interstitial H in amorphous In-Ga oxide (In:Ga = 3:1), charge -1, as a hydroxyl whose O is bonded to In at 2.14 Å, In at 2.21 Å, In at 2.54 Å, with the next O 1.61 Å from H; r²SCAN (remark: a learned potential made the glass; this method's wavenumbers just missed their lab check); harmonic O-H stretch wavenumber 2953 cm-1; O-H bond length 1.002 Å; Bader charge of H 0.60 e
homogeneous gas reaction in which MoCl<sub>4</sub> and SiH<sub>2</sub>Cl<sub>2</sub> swap ligands to yield MoHCl<sub>3</sub> and SiHCl<sub>3</sub>; ωB97X-D3(BJ) (ωB97X-V for some structures); activation entropy at 298 K and 1 bar (from separated reactants, triplet path) -172.0 J/(mol K); zero-point contribution to the activation enthalpy (from separated reactants, triplet path) 4.1 kJ/mol
2H-tungsten disulfide (P6<sub>3</sub>/mmc, No. 194), magnesium at the tungsten position (Mg<sub>W</sub>), Δμ<sub>i</sub> = 0 for all elements, relative to the elemental phases; r2SCAN+rVV10 with HSE06 band edges (remark: not checked against measurements); formation energy with Fermi level in mid gap 2.68 eV; most stable charge with Fermi level in mid gap -1 e
H-saturated Si<sub>0.5</sub>Ge<sub>0.5</sub>(100)-(2×1) with one H per dimerized surface atom, band of the Ge-H stretch of GeH bonded to Ge and two Si (one mode per cell) at the reacting site after the step Si-H* + Hf(NMe2)4 → Si-Hf(NMe2)3* + HNMe2, in-plane cell area of 1.2 nm²; r2SCAN+rVV10 (remark: one random arrangement of the alloy; the product may have lower forms); mean length of the stretching bonds 1.544 Å; Cartesian force constant between the bond's two atoms (along the bond) 14.7 eV/Å²
*CH₃C(O)CHCCHC + *O → *CH₂C(O)CHCCHC + *OH on Ru(0001); RPBE//rev-vdW-DF2 (remark: not checked against measurements); reaction energy (each species adsorbed separately) 0.57 eV
fluorosilicate glass (SiOF) with 7% F (modelled as Si36F8O68), one Ar atom, at one cell's bottleneck, in a ring of 8 Si and 8 O atoms, centred 2.44 Å from the nearest atom of the undisturbed glass, closest contact Ar to O 2.76 Å; r2SCAN+rVV10 (remark: not checked against measurements; the glass is a bond-switching model); barrier to permeation (highest point of the easiest path through the glass, relative to the free gas) 0.45 eV; barrier to diffusion (highest point of the easiest path through the glass, relative to the lowest site) 0.71 eV; zero-point correction to the barrier to permeation 0.02 eV
Si(100)-(2×1) with F-saturated dimers (1 F on each dimer Si), recoil ejection of F from the surface, kick 50° from the outward normal at a random open azimuth to the F atom, which has 1 F-Si bond to the surface and is outermost, 1.18 nm² cell at 0 K, one trajectory after a recoil of 9.212 eV; r2SCAN molecular dynamics; kinetic energy of the F along the normal (at 9.76 fs) 2.13 eV; kinetic energy of the F along the normal (at 22.88 fs) 0.78 eV; kinetic energy of the F along the normal (at 44.21 fs) 0.55 eV; kinetic energy of the F along the normal (at 64.37 fs) 0.65 eV; kinetic energy of the F along the normal (at 83.08 fs) 0.62 eV
interstitial O in amorphous InGaZnO4, at a site where it rests at charge 0 as a peroxide ion, with O bonded to In at 2.16 Å, In at 2.40 Å, and O bonded to Ga at 1.86 Å, In at 2.24 Å; HSE06 (remark: a learned potential made the glass; not checked against measurements, and a related check on crystals missed; a single hole may be bound too weakly; one site in one model); transition level below conduction band (0/-1) 0.96 eV; transition level below conduction band (-1/-2) 1.58 eV; transition level above valence band (0/-1) 1.42 eV; transition level above valence band (-1/-2) 0.80 eV
a-SiOₓ (x = 1.5, Si<sub>44</sub>O<sub>66</sub> model), reaction Si-O + H2O → Si-OH + H-O of one molecule with one Si-O bond, attack at the Si of one SiO4 unit, 1.63 Å bond taken as typical, leaving O shared by 2 Si with a bridging angle of 156°; rev-vdW-DF2 on r2SCAN+rVV10 geometries (remark: not checked against measurements; the glass is a bond-switching model); energy of the molecule beside the bond before it reacts (relative to the free gas and the empty glass) -0.35 eV
diamond-cubic Ge (Fd-3m), N on Ge's site next to S on Ge's site, at the measured lattice, charge +1, C3v symmetry, atom: the defect's S, with 3 Ge as neighbours; r²SCAN; on-site force constant (stiffest axis, with all other atoms held) 7.52 eV/Å²; on-site force constant (middle axis, with all other atoms held) 7.51 eV/Å²; on-site force constant (softest axis, with all other atoms held) 4.58 eV/Å²
an extra Cu atom in amorphous Si4O5N2, Fermi level at mid-gap; r2SCAN+rVV10 on r2SCAN geometries (remark: not checked against measurements; a learned potential made the glass); most stable charge state 1 e
molybdenum disilicide, step edge parallel to [1-11] between (110) terraces, C11b structure, unreconstructed, one layer high, from the vicinal (4 3 -1) surface with terraces 13.7 Å wide, second lowest-energy edge termination in PBEsol at midway chemical potentials, whose least coordinated atom is Si with 5 neighbours, with 1 more Si atom per period than the crystal and its terraces would have, mean over the Mo atoms with 8 neighbours within 3.13 Å; PBEsol; outward displacement from the bulk site (normal to the vicinal surface) -0.11 Å; mean change in its bond lengths from the bulk -1.2 %; centre of its occupied d states (relative to the Fermi level) -2.38 eV
TlLu<sub>3</sub>C (Pm-3m, No. 221), at the r2SCAN equilibrium geometry; r²SCAN (remark: its Fermi surface is small, so slight doping could change this greatly); product ρλ of resistivity and mean free path (constant mean free path) 208 ×10⁻¹⁶ Ω m²
gaseous NEt, name: ethylnitrene; CCSD(T)//ωB97X-D3(BJ) (remark: not checked against measurements); vertical ionization energy 10.61 eV; adiabatic ionization energy (the cation is rearranged) 6.95 eV
the gas-phase reaction Ta(iBu)Cl4 → TaHCl4 + Me2C=CH2; ωB97M-V//PBE0-D3(BJ) (remark: not checked against measurements; the saddle lies below the separated products); activation enthalpy at 298 K (one step) 79.4 kJ/mol; Gibbs energy of activation at 298 K and 1 bar (one step) 85 kJ/mol; Gibbs energy of activation at 500 K and 1 bar (one step) 87 kJ/mol; Gibbs energy of activation at 700 K and 1 bar (one step) 89 kJ/mol
ordered Mg<sub>0.75</sub>Cd<sub>0.25</sub> (P6<sub>3</sub>/mmc, No. 194), at the r2SCAN equilibrium geometry; r2SCAN + Boltzmann transport with a constant mean free path (remark: not checked against measurements); transverse orbital magnetoresistance Δρ/ρ (averaged over three axes, with field times mean free path at 100 T nm) 5.7 %; transverse orbital magnetoresistance Δρ/ρ (averaged over three axes, with field times mean free path at 1000 T nm) 110 %; longitudinal orbital magnetoresistance Δρ/ρ (averaged over three axes, with field times mean free path at 100 T nm) 3.0 %; longitudinal orbital magnetoresistance Δρ/ρ (averaged over three axes, with field times mean free path at 1000 T nm) 39 %
rutile SnO2 (P42/mnm), Hf on Sn's site, in its lowest form at each charge; DD-r2SCAN (remark: not checked against measurements); lowest principal value of the elastic dipole (positive if it expands the crystal) (charge 0) 2.3 eV; middle principal value of the elastic dipole (positive if it expands the crystal) (charge 0) 3.7 eV; highest principal value of the elastic dipole (positive if it expands the crystal) (charge 0) 3.7 eV
vanadium disilicide (P6<sub>2</sub>22, No. 180), migration of a lattice Si atom into a neighboring V_Si site, migration path of 2.65 Å, initial-to-final site vector (0.33, -0.35, 0) in crystal coordinates; RPBE + a wind-force scattering model (remark: the same calculation in r2SCAN missed its lab check; the calculated sign isn't robust; its sign is often wrong in transition metals); electron-wind coefficient K, the wind's effective charge times the resistivity (negative if pushed along the electron flow) (current along the jump) -28 μΩ cm
Sn_Ga+H near the a-SiO<sub>2</sub>/a-InGaZnO<sub>4</sub> interface (model 2), in the amorphous InGaZnO<sub>4</sub>, 3.9 Å away from interface 1; r²SCAN (remark: one site in one model; this method missed its lab check); O-H bond length (charge state +2) 1.036 Å; harmonic O-H stretch wavenumber (charge state +2) 2345 cm-1; harmonic O-D stretch wavenumber (charge state +2) 1707 cm-1
monoclinic zirconia, rhenium at the zirconium position (Re<sub>Zr</sub>), μ<sub>tot</sub>(q = 0) = 3 μB, μ<sub>tot</sub>(q = -1) = 2 μB; DD-r2SCAN + one-dimensional multiphonon theory with HSE06 coupling (remark: from an extrapolated curve; near or past the s-wave limit, so it only shows fast capture; such values missed their lab check badly, and real capture can be far faster); direct multiphonon capture cross-section at 300 K (electron capture at charge 0) 2.7e-14 cm²
reaction 2 Ni(acac)2(g) + SiHCl3(g) + 3 H2(g) → Ni2Si(s) + 4 CH3C(O)CHCCH2(g) + 3 HCl(g) + 4 H2O(g), acac: acetylacetonate; r2SCAN+rVV10//rev-vdW-DF2 (remark: this method missed its lab check, putting depositions too far uphill); electronic reaction energy 8.38 eV; reaction free energy with each gas at 1 bar (200 °C) 3.52 eV; reaction free energy with each gas at 1 bar (300 °C) 2.55 eV; reaction free energy with each gas at 1 bar (400 °C) 1.58 eV
B1-phase GaN with Zn occupying 25% and Ti occupying 25% of cation sites, fully relaxed, single Ga<sub>24</sub>Zn<sub>12</sub>Ti<sub>12</sub>N<sub>48</sub> SQS; LDA (remark: not checked against measurements); lattice constant a 4.214 Å
gaseous ZnH(SMe), name: hydrido(methanethiolato)zinc; ωB97M-V//ωB97X-D3(BJ); Zn 4s share of the extra electron's orbital in the relaxed anion 36 %; H 1s share of the extra electron's orbital in the relaxed anion 17 %; S 3p share of the extra electron's orbital in the relaxed anion 11 %; share of the extra electron's orbital in the relaxed anion that lies outside the free atoms' occupied shells 34 %; root-mean-square radius of the extra electron's orbital in the relaxed anion 2.3 Å
amorphous indium-gallium oxide (1:1 In:Ga), Ga atom (bonded to 5 O at 1.88 to 2.04 Å) (the higher in coupling of 2 such), sample 3, generated by quenching, no defect introduced; r2SCAN with semicore states (remark: such values missed their lab check; a learned potential made the glass); quadrupole coupling C_Q of ⁷¹Ga 15.9 MHz
amorphous HfO2 with 6.7 OH per nm², tetrakis(ethylmethylamido)hafnium adsorbed on a full inhibitor layer of trimethoxy(propyl)silane (bound by Si(nPr)(OMe)3 + H* → SiC5H13O2* + CH4O; 2.5 per nm²), 1.19 nm² cell; optB88-vdW//r2SCAN+rVV10 (remark: not checked against measurements; one patch of a glass that a learned potential made); molecular adsorption energy (negative if bound) -1.06 eV
wurtzite Al<sub>0.75</sub>Sc<sub>0.25</sub>N doped with 8.33% In on the cation sites, single-domain, fully relaxed Al<sub>32</sub>Sc<sub>12</sub>In<sub>4</sub>N<sub>48</sub> supercell, one special quasi-random structure; r²SCAN (remark: the same calculation in r2SCAN+rVV10 missed its lab check); piezoelectric constant d33 12.7 pm/V; piezoelectric constant d31 -4.9 pm/V; piezoelectric constant d15 -3.0 pm/V; piezoelectric constant d33,f of a clamped film (along c) 7.92 pm/V
Mo(111): cyclo[C(CHC)CHCHCHCHCH]* → cyclo[C(CC)CHCHCHCHCH]* + H*; RPBE//rev-vdW-DF2 (remark: not checked against measurements); reaction energy (each species adsorbed separately) -0.04 eV
one Cl atom replacing one O atom in amorphous Ga-Zn oxide (Ga:Zn atomic ratio 1:1), site: O, original bonds: O–Ga 1.83 Å, O–Ga 1.88 Å, O–Zn 1.99 Å; HISS (remark: a learned potential made the glass; not checked against measurements; one site in one model; includes a lasting rearrangement of the glass); reaction energy of filling the O vacancy (negative if favourable) (from ½Cl2, charge 0 when empty and +1 when filled, Fermi level at the conduction band minimum) -1.53 eV; reaction energy of filling the O vacancy (negative if favourable) (from ½Cl2, charge +2 when empty and +1 when filled, Fermi level at the conduction band minimum) -3.48 eV
wz-AlN:Zn,V with 4.17% Zn and 2.08% V as percentages of all cation sites, fully relaxed, single Al<sub>45</sub>Zn<sub>2</sub>VN<sub>48</sub> SQS; r2SCAN+rVV10; longitudinal sound speed along c at open circuit 10.73 km/s
indium antimonide, phosphorus at the indium position (P<sub>In</sub>); HSE06 (remark: a charge may not be stable; a lower state may be missing; a further charge may be stable; this method missed its lab check); highest stable charge 2 e
[Cu(H<sub>2</sub>PO<sub>4</sub>)(H<sub>2</sub>O)<sub>5</sub>]⁺ = [Cu(HPO<sub>4</sub>)(H<sub>2</sub>O)<sub>4</sub>] + H<sub>2</sub>O + H⁺ (aqueous), ligand, in any protonation state: phosphate; ωB97M-V/C-PCM//B3LYP-D4 with no outer waters and a literature proton hydration energy (remark: the same calculation in ωB97M-V/SMD missed its lab check); pKa at 25 °C 3.0
gaseous Ta(NtBu)Br2, name: dibromo(tert-butylimido)tantalum; binary-encounter-Bethe (BEB) theory on Hartree-Fock orbitals with an ωB97M-V threshold (remark: not checked against measurements; Hartree-Fock's electronic state may differ from DFT's); electron-impact ionization rate coefficient (Maxwellian electrons, kT = 2 eV) 6.4e-16 m³/s; electron-impact ionization rate coefficient (Maxwellian electrons, kT = 3 eV) 5.1e-15 m³/s; electron-impact ionization rate coefficient (Maxwellian electrons, kT = 5 eV) 3.3e-14 m³/s; electron-impact ionization rate coefficient (Maxwellian electrons, kT = 10 eV) 1.7e-13 m³/s